Calculated properties

compound & symmetry & theory & volume per atom [Å^3/atom] \\
\hline
monoclinic AlNbO$_{4}$ & No. 12 & DFT (PBEsol) & 11.8 \\
Zr3ON & R3c & DFT (r2SCAN) & 14.4 \\
CaTaN2 & R-3m & MACE-MPA-0 (machine-learned potential) & 12.2 \\
Be2Si2AsP3 & Pm & SOGGA11 & 17.0 \\
Mn$_{2}$ZrSe$_{4}$ & No. 2 & DFT (r2SCAN) & 22.7 \\
Pt$_{2}$AgIrCu$_{4}$Al$_{12}$ & No. 8 & SevenNet-l3i5 (machine-learned potential) & 15.8 \\
TiNb$_{2}$Ge$_{6}$ & No. 21 & SG4 & 15.7 \\
SrP$_{2}$ & No. 14 & PET-OMat-S (machine-learned potential) & 24.8 \\